| compound | system | method | remark | vertical defect level above the valence band edge of amorphous Al$_2$O$_3$, charge state -1 to 0 [eV] | reorganization energy in the final charge state, q = -1 → 0 [eV] | offset ΔQ of the potential energy minima in the configuration coordinate diagram, 0/-1 [amu^½ Å] |
|---|---|---|---|---|---|---|
| H interstitial near the amorphous Al$_2$O$_3$/amorphous SiO$_2$ interface | 4.7 Å into the amorphous SiO2 from interface 1, bonded to 1 O at charge +1, bonded to 1 Si at charge -1 | HSE06 hybrid DFT | one site in one model; a metastable level; the H stays a proton, with its electrons on the stack's own atoms; not converged with the cell's size; this method missed its lab check; includes rebonding | 1.04 | 2.51 | 10.3 |